Simulation summary

LDA run on Zn2NCl (P3m1), -1% biaxial strain in the (0001) plane (remark: without LO-TO splitting) finished: highest-frequency Γ mode without LO–TO splitting = 625 cm⁻¹
SCAN run on Pb4ZnS2Te3 (Cm, monoclinic) finished: hole effective mass (harmonic mean over directions) = 0.826 m0
PBE run on KSbP2 (Fd-3m) finished: ΔHf = 0.6 eV/atom
PBE run on Ni4SiGe3 (Pm, monoclinic), at 6 GPa finished: D(E) averaged from about 0.2 eV below to about 0.2 eV above EF = 0.298 states/eV per atom
PBE run on Ga4PAs2Sb (Pm, monoclinic), -3.6% biaxial strain in the (001) plane, other dimensions held finished: average nearest-neighbor distance ⟨dNN⟩ = 2.414 angstrom, minimum first-shell coordination distance d_min of As = 2.421 angstrom, longest As–X distance (X = first-shell neighbor) = 2.477 angstrom
PBE run on CsCl-type AgLa finished: D(E) averaged from about 0.2 eV below to about 0.2 eV above EF = 1.095 states/eV per atom, mean Fermi velocity ⟨vF⟩ = 4.436 10⁵ m/s, intraband plasma frequency ωp (isotropic average) = 4.866 eV, product of resistivity and electron mean free path, averaged over directions = 11.15 10⁻¹⁶ Ω m²
PBE+D3(BJ) run on Bi2Sb2Se3STe2 (R3m, rhombohedral) finished: atomic volume = 28 Å^3/atom
PET-OMat-S (machine-learned potential) run on Pb2P2S7 (C2, monoclinic), +0.5% uniaxial strain along [001] (remark: doubtful: it relaxed to a cell whose proportions differ from the given one's by over 8%) finished: strain energy per atom = 0.057 meV atom⁻¹, uniaxial normal stress (compression negative) = 0.119 GPa
PBE run on In2GaAl3P6 (P3m1) finished: lowest zone-center optical phonon frequency (negative if imaginary) = 39.74 cm⁻¹
EAM (force field) run on CoNiAl2 (P4/mmm, tetragonal), -3.6% biaxial strain in the (110) plane, other dimensions held finished: strain energy per atom = 31.27 meV atom⁻¹, mean in-plane stress σ∥ (positive = tensile) = -11.79 GPa
PBEsol run on HfTiSiGe (Pm, monoclinic), -3% biaxial strain in the (001) plane, other dimensions held (remark: doubtful) finished: strain energy per atom = 34.54 meV atom⁻¹
PW91 run on AuSbSSe (Amm2, orthorhombic), at 2 GPa finished: D(E) averaged from about 0.2 eV below to about 0.2 eV above EF = 0.236 states/eV per atom, mean Fermi velocity ⟨vF⟩ = 8.050 10⁵ m/s
CHGNet 0.3.0 (machine-learned potential) run on BaSrTiRuO6 (P4mm) finished: atomic volume = 13 Å^3/atom
PBE+D3(BJ) run on In3GaTeSe3 (P3m1, trigonal), -2% uniaxial strain along [0001] finished: atomic volume = 29 Å^3/atom
SCAN run on SiSn (R3m, rhombohedral), -3% biaxial strain in the (0001) plane, other dimensions held finished: hole effective mass (harmonic mean over directions) = 0.159 m0
PW91 run on ScCoSi (Pnma, orthorhombic) finished: computed energy gap = 0.0 eV